{"formula": "surface reaction MoCl4(ad) → MoCl3(ad) + Cl(ad) on the Si termination of tetragonal MoSi2(112) in the presence of preadsorbed Si (16.9 atoms per nm²)", "case": "A = 1.24 nm²", "xc": "rev-vdW-DF2", "remark": "this method missed its lab check on clean surfaces' barriers; the layer has a lower arrangement that the search missed; the surface itself rearranges; counts from the reactant's rearranged layer; the barrier may be too low, as DFT didn't follow the whole path", "energy of the transition state relative to the gas-phase reactant [eV]": -2.62}
{"formula": "SiH2I2(ads) → SiHI2(ads) + H(ads) on Si-terminated PtSi(011), axes b < a < c, at an F precoverage of 10.1 nm⁻²", "case": "A = 1.58 nm²", "xc": "RPBE//rev-vdW-DF2", "remark": "the layer has a lower arrangement that the search missed; the surface itself rearranges; counts from the reactant's rearranged layer; the top may be too high, as its layer is in a higher form than the reactant's; may include a further rebuilding of the surface; any barrier to entering the layer is left out", "energy of the transition state relative to the gas-phase reactant [eV]": 1.34}
{"formula": "the reaction CH3OH* → CH2OH* + H* on Rh(211) precovered with 1.7 hfac per nm²", "case": "1.78 nm² cell, hfac: hexafluoroacetylacetonate", "xc": "RPBE//rev-vdW-DF2", "remark": "the layer has a lower arrangement that the search missed; the layer rearranges into a higher form than its reference, and a lower one may exist; the search may have missed a lower arrangement of the layer; any barrier to entering the layer is left out", "energy of the transition state relative to the gas-phase reactant [eV]": 0.81}
{"formula": "SiH4(a) → SiH3(a) + H(a) on Si-terminated TaSi2(10-12) predosed to a coverage of 17.7 Ta atoms/nm²", "case": "A = 1.53 nm²", "xc": "RPBE//rev-vdW-DF2", "remark": "the layer has a lower arrangement that the search missed", "energy of the transition state relative to the gas-phase reactant [eV]": -2.14}
{"formula": "NH3* → NH2* + H* step on an Ru(0001) slab with 1.9 Me-amd per nm² already adsorbed", "case": "1.59 nm² cell, Me-amd: N,N'-dimethylacetamidinate", "xc": "rev-vdW-DF2", "remark": "this method missed its lab check on clean surfaces' barriers; any barrier to entering the layer is left out", "energy of the transition state relative to the gas-phase reactant [eV]": 0.29}
{"formula": "reaction Ir(CH2CHCHCH2)(Cp)* → Ir(CH2CHCCH2)(Cp)* + H* on Ir(111) precovered with 5.6 NH per nm²", "case": "A = 1.61 nm²", "xc": "optB88-vdW//rev-vdW-DF2", "remark": "the same calculation in rev-vdW-DF2 missed its lab check on clean surfaces' barriers; the layer has a lower arrangement that the search missed; counts from the reactant's rearranged layer; the top may be too high, as its layer is in a higher form than the reactant's; the search may have missed a lower arrangement of the layer; any barrier to entering the layer is left out", "energy of the transition state relative to the gas-phase reactant [eV]": 0.17}
{"formula": "reaction AlH3(N(CH3)3)* → AlH3* + N(CH3)3* on Al/Ni-terminated NiAl(110) precovered with 2.4 dmap per nm²", "case": "1.64 nm² cell, dmap: 1-dimethylamino-2-propoxide", "xc": "rev-vdW-DF2", "remark": "this method missed its lab check on clean surfaces' barriers; the layer has a lower arrangement that the search missed; the barrier may be far too high, as the path may not begin at the reactant's lowest pose; any barrier to entering the layer is left out", "energy of the transition state relative to the gas-phase reactant [eV]": -0.85}
{"formula": "reaction Ru(acac)2(CO)2* → Ru(CH3C(O)CC(CH3)O)(acac)(CO)2* + H* on Al-terminated RuAl(100) precovered with 2.5 CH3 per nm²", "case": "1.61 nm² cell, acac: acetylacetonate", "xc": "RPBE//rev-vdW-DF2", "remark": "the barrier may be far too high, as the path may not begin at the reactant's lowest pose; any barrier to entering the layer is left out", "energy of the transition state relative to the gas-phase reactant [eV]": -0.16}
{"formula": "the reaction N2H4* → 2 NH2* on Mo(321) precovered with 3.0 (CH3)3CN per nm²", "case": "1.67 nm² cell", "xc": "r2SCAN+rVV10//rev-vdW-DF2", "remark": "the same calculation in rev-vdW-DF2 missed its lab check on clean surfaces' barriers; the layer has a lower arrangement that the search missed; the layer rearranges into a higher form than its reference, and a lower one may exist; the search may have missed a lower arrangement of the layer; any barrier to entering the layer is left out", "energy of the transition state relative to the gas-phase reactant [eV]": -1.50}
{"formula": "Co(CH2CHCH2)(CO)3* → Co(CH2CHCH2)(CO)2* + CO* on Co/Si-terminated CoSi2(110)", "xc": "optB88-vdW//rev-vdW-DF2", "remark": "the same calculation in rev-vdW-DF2 missed its lab check; DFT didn't follow the whole path", "energy of the transition state relative to the gas-phase reactant [eV]": -0.51}
{"formula": "reaction TiCpCl3* → TiCpCl2* + Cl* on Al-terminated Al3Ti(110) precovered with 17.1 H per nm²", "case": "A = 1.4 nm²", "xc": "r2SCAN+rVV10//rev-vdW-DF2", "remark": "the same calculation in rev-vdW-DF2 missed its lab check on clean surfaces' barriers; the layer rearranges into a higher form than its reference, and a lower one may exist; the search may have missed a lower arrangement of the layer; any barrier to entering the layer is left out", "energy of the transition state relative to the gas-phase reactant [eV]": -1.27}
{"formula": "SiH2I2* dissociation to SiHI2* + H* over Br-precovered (8.8 nm⁻²), Si-terminated C54-TiSi2(111)", "case": "A = 1.36 nm²", "xc": "RPBE//rev-vdW-DF2", "remark": "the layer has a lower arrangement that the search missed; the barrier may be too high, as the path starts above the reactants' lowest state; the surface itself rearranges; counts from the reactant's rearranged layer; the top may be too high, as its layer is in a higher form than the reactant's; the search may have missed a lower arrangement of the layer; may include a further rebuilding of the surface; the layer is metastable", "energy of the transition state relative to the gas-phase reactant [eV]": 3.01}
{"formula": "CO2(ads) → CO(ads) + O(ads) over CO-precovered (8.6 per nm²) Ni/Si-terminated NiSi(111)", "case": "A = 1.16 nm²", "xc": "RPBE//rev-vdW-DF2", "remark": "any barrier to entering the layer is left out", "energy of the transition state relative to the gas-phase reactant [eV]": 0.98}
{"formula": "Co(CO)4* → Co(CO)3* + CO* on the (100) face of CoSi, Co/Si-terminated, with 12.8 H nm⁻² preadsorbed", "case": "A = 1.17 nm²", "xc": "r2SCAN+rVV10//rev-vdW-DF2", "remark": "the same calculation in rev-vdW-DF2 missed its lab check on clean surfaces' barriers; the slab's lower magnetic state isn't used; further bonds break past the saddle", "energy of the transition state relative to the gas-phase reactant [eV]": -1.09}
{"formula": "MoCl4(a) → MoCl3(a) + Cl(a) on Si-terminated Mo3Si(110) predosed to a coverage of 14.8 H atoms/nm²", "case": "A = 1.35 nm²", "xc": "r2SCAN+rVV10//rev-vdW-DF2", "remark": "the same calculation in rev-vdW-DF2 missed its lab check on clean surfaces' barriers; the saddle has no imaginary mode on a rigid slab; the layer rearranges into a higher form than its reference, and a lower one may exist", "energy of the transition state relative to the gas-phase reactant [eV]": -2.47, "energy of the transition state less that on the clean surface, both relative to the gas [eV]": 0.39}
{"formula": "Al(C2H5)3* → Al(C2H5)2* + C2H5* on the (110) face of IrAl, Al/Ir-terminated, with 6.8 Cl nm⁻² preadsorbed", "case": "A = 1.02 nm²", "xc": "optB88-vdW//rev-vdW-DF2", "remark": "the same calculation in rev-vdW-DF2 missed its lab check on clean surfaces' barriers; any barrier to entering the layer is left out; the saddle is mainly another motion than the bond's breaking", "energy of the transition state relative to the gas-phase reactant [eV]": -1.17}
{"formula": "the reaction TiI4* → TiI3* + I* on Al-terminated γ-TiAl(110) precovered with 3.7 CH3CH(CH2)CH3 per nm²", "case": "1.37 nm² cell", "xc": "rev-vdW-DF2", "remark": "this method missed its lab check on clean surfaces' barriers; the surface itself rearranges; the layer rearranges into a higher form than its reference, and a lower one may exist; may include a further rebuilding of the surface; DFT didn't follow the whole path", "energy of the transition state relative to the gas-phase reactant [eV]": 0.60}
{"formula": "reaction H2* → 2 H* on Si-terminated tetragonal WSi2(112) precovered with 9.6 Cl per nm²", "case": "A = 1.24 nm²", "xc": "r2SCAN+rVV10//rev-vdW-DF2", "remark": "the same calculation in rev-vdW-DF2 missed its lab check on clean surfaces' barriers; the barrier may be far too high, as the path may not begin at the reactant's lowest pose; the saddle has no imaginary mode on a rigid slab; the surface itself rearranges; counts from the reactant's rearranged layer; the search may have missed a lower arrangement of the layer; may include a further rebuilding of the surface; DFT didn't follow the whole path", "energy of the transition state relative to the gas-phase reactant [eV]": 0.55}
{"formula": "reaction NiCp(NO)* → Ni(cyclo[CCHCHCHCH])(NO)* + H* on Ni-terminated δ-Ni2Si(100) (axes b < a < c) precovered with 2.9 N(CH3)2 per nm²", "case": "A = 1.05 nm²", "xc": "rev-vdW-DF2", "remark": "this method missed its lab check on clean surfaces' barriers; the surface itself rearranges", "energy of the transition state relative to the gas-phase reactant [eV]": -1.09, "energy of the transition state less that on the clean surface, both relative to the gas [eV]": 0.78}
{"formula": "Ni(CO)4_ad → Ni(CO)3_ad + CO_ad on H-precovered NiSi2(111) (Si-term., 5.2 H_ad/nm²)", "case": "A = 1.15 nm²", "xc": "RPBE//rev-vdW-DF2", "remark": "any barrier to entering the layer is left out", "energy of the transition state relative to the gas-phase reactant [eV]": 1.15}